Crystal & Space group & System & Theory & Remark & Result \\
\hline
SiFN(CH3)2 adsorbed on Si-terminated PtSi(011) (axes b < a < c) & - & - & rev-vdW-DF2 & - & d(N_ads–Si_surf), shortest 1.95 Å; d(Si_ads–Pt_surf), shortest 2.35 Å; shortest bond from adsorbate Si to surface Si 2.86 Å; longest intra-adsorbate C-N bond length 1.50 Å; N-Si bond length of the adsorbed species 1.92 Å; Si-F bond length of the adsorbed species 1.62 Å \\
HfO2 & - & knocked-on oxygen atom, monoclinic baddeleyite structure, axes a < b < c, β = 99°, bonded to 3 Hf, 192-atom cell at 0 K, kicked about 3° off the line of one of its bonds, away from that neighbour, 33° from pointing at a bonded neighbour, 112° from the c axis, on a line that passes 1.0 Å from the O atom 2.3 Å ahead, one trajectory after a recoil of 29.7 eV & HSE06 on r2SCAN geometries & not checked against measurements & max. PE over trajectory frames (perfect lattice taken as zero) 21.83 eV \\
the reaction H2* → 2 H* on Al/Co-terminated CoAl(110) & - & - & optB88-vdW//rev-vdW-DF2 & not checked against measurements & energy change of the surface reaction, each species adsorbed on its own -1.30 eV \\
gas-phase ion-pair formation e⁻ + SiMeI2 → SiMeI⁺ + I⁻ + e⁻ & - & - & r2SCAN-D4//ωB97X-D3(BJ) & not checked against measurements & thermochemical onset at 0 K 7.24 eV \\
bulk SnF4 crystal & I4/mmm & etch reaction SnF4(s) + 4 CH4(g) → Sn(CH3)4(g) + 4 HF(g) & HSE06-D3(BJ)//r2SCAN+rVV10 & only r2SCAN+rVV10 has a lab check's verdict & overall reaction energy, normalised to the number of atoms removed 4.45 eV \\
amorphous indium gallium zinc oxide with an atomic ratio of In:Ga:Zn = 10:1:1 & - & O atom (neighbours In at 2.10 Å (which has 5 O), In at 2.10 Å (5 O), In at 2.19 Å (6 O)), quenched structure 2, no defects, broadening of 1 eV, energy axis shifted so the ZnO peak matches experiment & r2SCAN with a full core hole & not checked against measurements; a learned potential made the glass & absolute height of the 1st of 4 peaks in the oxygen K-edge absorption spectrum 0.84 Mb; absolute height of the 2nd of 4 peaks in the oxygen K-edge absorption spectrum 0.78 Mb; O K-edge XAS peak height (absolute cross section, 3rd of 4 peaks) 0.93 Mb; O K-edge absorption cross section at the 4th of 4 peaks 0.31 Mb \\
the reactant complex of the gas-phase protolysis RhCl(CO)2 + N2H4 → Rh(NH2NH)(CO)2 + HCl & - & singlet & ωB97X-D3(BJ) & - & distance between the Rh and Cl atoms whose bond is broken in the reaction 2.33 Å; Mayer bond order of the Rh–Cl bond broken in the reaction 0.69; distance between the H and N atoms whose bond is broken in the reaction 1.02 Å; Mayer bond order of the H–N bond broken in the reaction 0.97; d(Rh–N) for the bond formed by the reaction 2.13 Å; Rh-N Mayer bond order (bond formed by the reaction) 0.44 \\
pseudomorphic Al0.25Ga0.75N on GaN(0001) & - & Ga atom (bonded to 4 N at 1.95 to 1.97 Å; 4.9 Å from the defect's centre; 1.0 Å into the Al0.25Ga0.75N from the interface at the N face (000-1) of GaN) at interstitial H (charge -1; 0.3 Å into the Al0.25Ga0.75N from the interface at the N face (000-1) of GaN) in a stack & HSE06 & one small model of the interface; the alloy is an ordered stand-in & ground-state IAO charge of Ga 0.85 e \\